DFT results

formula  symmetry  functional  colour CIELAB (L*)  colour CIELAB (a*)  colour CIELAB (b*)  colour CIELAB (C*)
CaIrZnGa  Amm2, orthorhombic  DFT-r2SCAN  82  0.00  5  5
Pd<sub>6</sub>Ge<sub>2</sub>Sb  P-62m, hexagonal  DFT-r2SCAN  81  -2  5  5
Ca<sub>2</sub>Au<sub>4</sub>Ga<sub>3</sub>Sb  P-4m2, tetragonal  DFT-r2SCAN  81  1  8  8
ThTcAsN  P4/nmm, tetragonal  DFT-r2SCAN  75  -6  9  11
MnPt2Zn  I4/mmm  DFT-r2SCAN  82  -1  -1  1
Sc<sub>4</sub>Pd<sub>3</sub>Ga<sub>16</sub>  P4/mmm, tetragonal  DFT-r2SCAN  83  1  1  1
Ti<sub>2</sub>Rh<sub>5</sub>Ir  Pbam, orthorhombic  DFT-r2SCAN  84  3  -4  5
NiIr3  C2/m  DFT-r2SCAN  89  0.00  3  3
Sc2Pd2Si  C2/c  DFT-r2SCAN  76  2  8  9
Ba2PdAu  P4/mmm  DFT-r2SCAN  74  0.00  -2  2
ScMgSn<sub>2</sub>  P4/mmm, tetragonal  DFT-r2SCAN  82  1  4  4
WC-type ZrS  -  DFT-r2SCAN  75  2  2  2
Au<sub>3</sub>InGaSn  P2<sub>1</sub>/m, monoclinic  DFT-r2SCAN  91  0.00  2  2
ScTaC  Pmmn, orthorhombic  DFT-r2SCAN  73  4  7  9
Ni<sub>9</sub>CuZn<sub>2</sub>  P4/mmm, tetragonal  DFT-r2SCAN  84  0.00  5  5
Sr<sub>2</sub>Pd<sub>3</sub>Sn  R-3m, rhombohedral  DFT-r2SCAN  80  0.00  11  11